Simulation summary

trimolybdenum silicide (Mo3Si) (Pm-3n), Si-on-Mo antisite
functional: RPBE + defect scattering theory
remark: not checked against measurements
residual resistivity in the dilute limit: 14.5 μΩ cm per at.%

Σ77 (8-23)[11-2] symmetric tilt grain boundary in CsCl-type RhAl
functional: LAK + Landauer transport
remark: the same calculation in r2SCAN missed its lab check on pure metals' clean boundaries
specific resistance: 3.05 fΩ m²
mean electron reflection probability: 56.6 %
Landauer conductance per area: 0.1855 ×10¹⁵ S/m²

polar Pca2_1 Hf0.5Zr0.5O2(001) slab between the (111) faces of two tungsten electrodes shorted together, 8 cation monolayers, no alloy disorder, single-domain state, abrupt contacts to bcc W strained onto the film, P defined relative to centrosymmetric cubic fluorite
functional: LDA on r2SCAN+rVV10 geometries
remark: the same calculation in HSE06 missed its lab check; the electrode is strained by up to 6.7%
electron barrier (interface that the polarization points away from): 1.25 eV
electron barrier (interface that the polarization points toward): 1.83 eV
hole barrier (interface that the polarization points away from): 2.76 eV
hole barrier (interface that the polarization points toward): 2.18 eV

gas-phase dissociative ionization e⁻ + CuF(dmap) → Cu(dmap) + F⁺ + 2 e⁻, dmap: 1-dimethylamino-2-propoxo
functional: ωB97M-V//ωB97X-D3(BJ)
remark: not checked against measurements; the double hybrid and the other functionals disagree
thermochemical threshold energy at 0 K: 21.92 eV

Si3H8_ad → SiH3SiHSiH3_ad + H_ad on δ-Ni2Si (100) (Ni-terminated, axes b < a < c)
functional: harmonic transition-state theory on optB88-vdW//rev-vdW-DF2
remark: the same calculation in rev-vdW-DF2 missed its lab check on barriers; an adsorbate has partly split; the barrier may be too low, as DFT didn't follow the whole path; it probably has a faster way to split
log10 of the forward rate constant in s⁻¹ (200 °C): 8.9
log10 of the forward rate constant in s⁻¹ (300 °C): 9.8
log10 of the forward rate constant in s⁻¹ (400 °C): 10.4

non-crystalline Ta2O5 with 4.7 OH groups per square nanometre and Ru(CO)3(tmm·H) grafted onto O by reaction of Ru(tmm)(CO)3 with a surface O-H group, reaction Ru(CO)3(tmm·H)* + H2 → RuH(CO)3* + tmm·H2, cell footprint 1.27 nm², gas pressure set to 10 Pa
functional: transition-state theory on ωB97M-V//r2SCAN+rVV10
remark: not checked against measurements; one patch of a glass that a learned potential made; the slab has a lower form; with estimated vibrations
log10 of the rate constant of the reaction from the adsorbed state in s⁻¹ (250 °C): -5.6

the reaction BF* → B* + F* on Mo(321)
functional: RPBE//rev-vdW-DF2
activation barrier from the adsorbed reactant: 0.69 eV

additional aluminum atom in the amorphous W64B20N16 matrix, largest-void insertion with ionic relaxation, mean of the per-site values
functional: r2SCAN meta-GGA
remark: a learned potential made the glass
Bader charge of Al (at the easiest hop's saddle): 2.09 e
Bader volume of Al (at the easiest hop's saddle): 5.2 Å³
magnetic moment of Al (at the easiest hop's saddle): 0.0 μB
distance from Al to its nearest atom (at the easiest hop's saddle): 1.99 Å

monoclinic zirconia (P21/c), defect pair of a H interstitial defect and a Sc dopant on a Zr site, defect charge 0, C1 point symmetry
functional: PBEsol at r2SCAN's lattice
bond length H-O (at the defect): 1.006 Å
distance H···O (to the nearest acceptor that the defect's H faces): 1.753 Å

single Mo atom on freestanding pristine monolayer GaSe, in the ground-state configuration
functional: r2SCAN+rVV10
distance from the sheet's mid-plane: 0.00 Å
Bader charge of Mo: 0.19 e
Hirshfeld moment of Mo: 1.28 μB
net spin moment: 2 μB
shortest Mo-Ga distance: 2.54 Å
shortest Mo-Se distance: 2.86 Å

amorphous indium zinc oxide with an atomic In:Zn ratio of 1:1, O atom (bonded to 1 In and 3 Zn; 3.92 Å from the defect) at interstitial H (charge +1; as a hydroxyl; nearest metals In at 2.3 Å, Zn at 2.5 Å, In at 2.6 Å, In at 2.6 Å and In at 2.9 Å)
functional: r2SCAN meta-GGA
remark: not checked against measurements; a learned potential made the glass; without the cell's charged background, about 0.2 eV higher per unit of positive charge; with the core hole its sign may differ
initial-state O 1s binding-energy shift (relative to its element's mean in the defect-free film): 0.44 eV
initial-state O 1s binding-energy shift (relative to the same atom without the defect): 0.20 eV

the gas-phase ligand exchange Ir(acac)(CO)2 + SiH2I2 → IrI(CO)2 + SiH2IOC(CH3)(CHC(CH3)(O)), acac: acetylacetonate
functional: PW6B95-D3(BJ)//ωB97X-D3(BJ)
remark: not checked against measurements
transition-state enthalpy at 298 K (relative to the separated reactants, singlet path, step 2 of 2): 57.4 kJ/mol

InGaZnO4 (amorphous, low density, 5.53 g/cm³), O atom (bonded to 1 In, 1 Ga and 1 Zn; 3.56 Å from the defect) at an O vacancy holding one H (charge +1; as H on metal; the missing O was bonded to 1 Ga and 2 Zn; nearest metals Ga at 1.7 Å, Zn at 2.0 Å, Ga at 3.0 Å, Zn at 3.1 Å and Ga at 3.7 Å)
functional: HSE06 on r2SCAN geometries
remark: such values missed their lab check; a learned potential made the glass
quadrupole coupling C_Q of ¹⁷O: 4.06 MHz

rhodium (Rh) (Fm-3m), sheared along [11-2] on (111), cell otherwise free to relax
functional: r2SCAN meta-GGA
shear modulus (at small strain): 144 GPa

an isolated pair of neutral He and Sn atoms, lowest electronic state found, head-on collision, by centre-of-mass energy
functional: scalar-relativistic Hartree-Fock
remark: not checked against measurements
distance of closest approach (at 1 eV): 1.830 Å
distance of closest approach (at 3 eV): 1.507 Å
distance of closest approach (at 10 eV): 1.200 Å
distance of closest approach (at 30 eV): 0.946 Å
distance of closest approach (at 100 eV): 0.674 Å
distance of closest approach (at 300 eV): 0.4565 Å

zinc blende gallium phosphide (F-43m), La dopant on a Ga site, with 1 × 10²⁰ cm⁻³ of charge-neutral defects
functional: PBEsol (partly with r2SCAN force constants) + T-matrix and Boltzmann transport
remark: the same calculation in r2SCAN missed its lab check; from a small supercell, whose images affect the defect strongly; rough, as an atom is too loosely held to be harmonic
reduction of the lattice thermal conductivity at 300 K: 74 %
added thermal resistivity at 300 K: 29 m K/kW

CoCp2 adsorbed on bare Ru(0001), molecular adsorbate, areal density 0.99 nm⁻²
functional: r2SCAN+rVV10
net Bader charge on the adsorbate: -0.06 e
work function change on adsorption: -1.37 eV
magnitude of the adsorbate's Hirshfeld spin moment: 1.15 μB

a-Al2O3/a-In3GaZn2O8 interface with a nearby oxygen vacancy, 0.6 Å deep in the a-In3GaZn2O8 layer measured from interface 2, bonded to 1 Al, 1 Ga and 1 In
functional: HISS
remark: one site in one model; shallow levels aren't counted; a lower structure may be missing
stable charge across the gap of amorphous In3GaZn2O8: 2 e

the hcp Ru(0001) / fcc Ir(111) junction, the lowest in energy of 3 small samples, listed from the bottom up, strained by up to 0.3%, close-packed rows parallel, with about 25% of the atoms exchanged at random between the two interfacial planes
functional: PBEsol + Landauer transport
remark: the same calculation in r2SCAN missed its lab check on sharp joins of pure metals; the mixing is imposed, and needn't be stable
specific resistance: 0.304 fΩ m²
mean electron reflection probability (incident from the lower Ru): 30.9 %
mean electron reflection probability (incident from the upper Ir): 39.6 %
Landauer conductance per area: 1.158 ×10¹⁵ S/m²

bare Ru(0001) vs. methylated amorphous SiO2 standing in for SiOCH, σ(Si-CH3) = 2.8 nm⁻², σ(OH) = 1.4 nm⁻², initial uptake of RuO4 after the inhibitor acetic acid (100 Pa; a full layer wherever it stays), precursor pressure of 10 Pa
functional: transition-state theory on optB88-vdW//r2SCAN+rVV10 (no better than guessing on published processes)
remark: r2SCAN+rVV10 missed its lab check on sticking probabilities; first steps on ideal surfaces, not a film's selectivity; one patch of a glass that a learned potential made; the limits are for a further step that takes 1 s or no time; the slab may have a lower form; this approach missed its lab check on selectivity; uptake on Ru(0001) is rough; uptake on SiOCH may be too low
lower limit of log10 of the uptake rate on Ru(0001) over that on SiOCH (150 °C): 3.6
lower limit of log10 of the uptake rate on Ru(0001) over that on SiOCH (250 °C): 2.1
lower limit of log10 of the uptake rate on Ru(0001) over that on SiOCH (350 °C): -1.0
upper limit of log10 of the uptake rate on Ru(0001) over that on SiOCH (150 °C): 11.1
upper limit of log10 of the uptake rate on Ru(0001) over that on SiOCH (250 °C): 3.6
upper limit of log10 of the uptake rate on Ru(0001) over that on SiOCH (350 °C): 5.0

zinc blende silicon carbide, Ca dopant on a Si site, defect charge -1, spin magnetic moment 1 μ_B
functional: HSE06 (partly with r2SCAN force constants) + T-matrix
remark: not checked against measurements; the defect's scattering is probably a little low; a weak resonance can come from the cell's size; leaves out scattering by the defect's spin or reorientation; from a small supercell, whose images affect the defect strongly
resonant phonon-scattering frequency: 4.7 THz

Pca2_1 HfO2:Mo with 12.5% Mo and 6.25% charge-compensating vacancies, both on the cation sublattice, σ = 0, Hf26Mo4O64 SQS (one configuration), homogeneous P reversal through Pbcm, O anions traversing the metal planes
functional: DFT-LDA
remark: not checked against measurements
switching barrier: 126.3 meV per formula unit
energy of the reversed state relative to the start, with the dopants left in place: 2.5 meV per formula unit
spontaneous polarization (half the charge switched along c): 72.7 μC/cm²

Ruddlesden-Popper phase Ba2ZrO4, P42/ncm, zero stress, ideal RP cell axes, a ≤ b
functional: DFT-LDA
remark: the same calculation in PBEsol on the r2SCAN+rVV10 structure missed its lab check; functionals give different space groups
optical permittivity along a: 4.52
optical permittivity along b: 4.52
optical permittivity along c: 4.66

amorphous 2:1:1 indium-gallium-zinc oxide, Zn atom (bonded to 5 O; 2.65 Å from the defect) at an O vacancy holding one H (charge -1; as H on metal; the missing O was bonded to 2 In and 1 Ga; nearest metals In at 1.9 Å, Ga at 2.1 Å, In at 2.3 Å, Zn at 2.7 Å and Zn at 3.2 Å)
functional: HSE06 on r2SCAN geometries
remark: such values missed their lab check; a learned potential made the glass; it may ionize in a larger cell; metals trap two of the electrons, and in HSE06 such forms are almost never as stable as charge +1
quadrupole coupling C_Q of ⁶⁷Zn: -4.2 MHz

rutile TiO2–SiO2 with (001) superlattice ordering, P21/c symmetry, alternating blocks of 2 and 1 cation planes, mechanically free
functional: r2SCAN+rVV10
remark: not checked against measurements
mean bond length of Ti: 1.951 Å
shortest bond of Ti: 1.931 Å
effective coordination number of Ti: 6
largest displacement of Ti from its ideal site: 0.03 Å
mean bond length of Si: 1.789 Å
shortest bond of Si: 1.773 Å

the reaction SiH3SiH2* → SiH3* + SiH2* on Si-terminated CoSi2(111)
functional: harmonic transition-state theory on rev-vdW-DF2
remark: this method missed its lab check on barriers; no saddle was found on the path
log10 of the backward rate constant in s⁻¹ (300 °C, per site at unit coverages): 9.4

amorphous 3:1:2 indium-gallium-zinc oxide, O atom (bonded to 2 In and 2 Zn; 3.15 Å from the defect) at interstitial H (charge +1; as a hydroxyl; nearest metals Zn at 2.4 Å, In at 2.7 Å, In at 2.7 Å, In at 2.7 Å and Ga at 3.4 Å)
functional: r2SCAN meta-GGA
remark: such values missed their lab check; a learned potential made the glass
quadrupole coupling C_Q of ¹⁷O: -1.47 MHz
field-gradient asymmetry η: 0.18

amorphous indium zinc oxide with an atomic In:Zn ratio of 1:3, O atom (bonded to 1 In and 3 Zn at 1.99 to 2.11 Å), quenched, defect-free, sample ID 2
functional: r2SCAN meta-GGA
remark: such values missed their lab check; a learned potential made the glass
quadrupole coupling C_Q of ¹⁷O: 1.54 MHz
field-gradient asymmetry η: 0.55

SiO2, recoiling O atom, α-quartz structure, bonded to 2 Si, 180-atom cell at 0 K, kicked about 3° off [000-1], 45° from pointing at a bonded neighbour, on a line that passes 1.2 Å from the Si atom 1.1 Å ahead, one trajectory after a recoil of 20.6 eV
functional: r2SCAN molecular dynamics
kinetic energy of the struck atom (at 28.74 fs): 2.96 eV
kinetic energy of the struck atom (at 43.43 fs): 0.53 eV
kinetic energy of the struck atom (at 61.92 fs): 0.06 eV
kinetic energy of the struck atom (at 95.67 fs): 0.39 eV
kinetic energy of the struck atom (at 140.51 fs): 0.32 eV
kinetic energy of the struck atom (at 207.79 fs): 0.23 eV

the gas-phase reaction WCl6 → WCl5 + Cl
functional: PBE0-D3(BJ)
W-Cl distance to the leaving ligand in the reactant: 2.283 Å
total Wiberg-Mayer bond order to the leaving ligand: 0.94
relaxed force constant of the bond that breaks: 225 N/m
Bader charge on the leaving ligand in the reactant: -0.44 e
electronic dissociation energy to unrelaxed fragments: 323 kJ/mol

P substituting for S beside an empty S site in the other S sublayer of an unsupported 2H-WS2 monolayer
functional: HSE06 hybrid DFT
remark: such sites, shapes and spins missed their lab check
net spin moment (charge +1): 0.0 μB
distance from the P atom to its nearest neighbour, W (charge +1): 2.28 Å
Bader charge of the P atom (charge +1): -0.65 e
net spin moment (charge 0): 1 μB
distance from the P atom to its nearest neighbour, W (charge 0): 2.35 Å
Bader charge of the P atom (charge 0): -0.59 e

gaseous HfH(NMe2), name: (dimethylamido)hydridohafnium
functional: CCSD(T)//ωB97X-D3(BJ)
remark: not checked against measurements; spin-contaminated
anion vertical detachment energy: 0.31 eV